compound  symmetry  method  result
tetragonal BiIn2Se  I4_1/amd  r2SCAN+rVV10  volumetric mass density 7.85 g cm⁻³; formation energy with respect to competing phases 44 meV atom⁻¹; cohesive energy Ec 2.94 eV per atom; total density of states (TDOS) at EF 0.28 per eV per atom
V(PO4)F  C2/c  r2SCAN+U  volumetric mass density 3.38 g cm⁻³; formation energy with respect to competing phases -3 meV atom⁻¹
rhombohedral In3Se4  R-3m  r2SCAN+rVV10  volumetric mass density 6.22 g cm⁻³; formation energy with respect to competing phases 11 meV atom⁻¹; cohesive energy Ec 3.34 eV per atom; total density of states (TDOS) at EF 0.14 per eV per atom
Ca2Pd3Ge  R-3m  r²SCAN  volumetric mass density 6.99 g cm⁻³; formation energy with respect to competing phases -17 meV atom⁻¹; cohesive energy Ec 4.20 eV per atom; total density of states (TDOS) at EF 0.26 per eV per atom
orthorhombic Ba3Na2Pd  Cmmm  r²SCAN  volumetric mass density 3.27 g cm⁻³; formation energy with respect to competing phases 27 meV atom⁻¹; cohesive energy Ec 2.29 eV per atom; total density of states (TDOS) at EF 0.62 per eV per atom
Cd4ZnSe5  I-4  r2SCAN+rVV10  volumetric mass density 5.58 g cm⁻³; formation energy with respect to competing phases 3 meV atom⁻¹; cohesive energy Ec 2.79 eV per atom
tetragonal Ag2Cu2O3  I4_1/amd  r2SCAN+U  volumetric mass density 6.99 g cm⁻³; formation energy with respect to competing phases -1 meV atom⁻¹
Zn3Cr3O8  R-3m  r2SCAN+U  volumetric mass density 5.50 g cm⁻³; formation energy with respect to competing phases 28 meV atom⁻¹; total density of states (TDOS) at EF 0.28 per eV per atom